Q: What does DFT (LDA) give for a (111)-oriented slab of Au$_3$Li (about 9 Å thick, with Pd for the outermost Au)?
A: The work function is 4.9 eV.

Task: estimate the DFT (r2SCAN) result for a (001) slab of IrGe (space group Pnma) (6.3 Å film).
Answer: work function 4.8 eV

Task: estimate the r2SCAN+rVV10+SOC result for a (100) slab of Hf$_2$CSi (space group Pmn2$_1$) (4.8 Å film).
Answer: work function 3.7 eV

Task: estimate the DFT (r2SCAN) result for a (100) slab of MoTa$_5$C$_6$ (space group C2/m) (4.7 Å film).
Answer: work function 4.2 eV

Q: What does DFT (PBE) give for a (100) slab of SnCoAg$_2$ (space group P4/nmm) (4.1 Å film)?
A: The work function is 4.2 eV.

Q: What does DFT (PBEsol) give for the (0001) surface of C40 NbSi2 (space group P6422) (11.0 Å film)?
A: The work function is 4.1 eV.
Experimentally, NbSi2 (P6222) has a work function of 4.18 eV (298 K).

Task: estimate the DFT (LDA) result for a (110)-oriented slab of FeCo (about 8 Å thick, with Pt for the outermost Fe).
Answer: work function 5.7 eV

Q: What does PBE+D3(BJ) give for a two-dimensional (2D) nanosheet of WTaS$_4$ (space group Cm) (2 layers)?
A: The work function is 5.7 eV.